Computed values

LaMnSi (No. 129); DFT (PBEsol); formation energy per atom: -0.52 eV per atom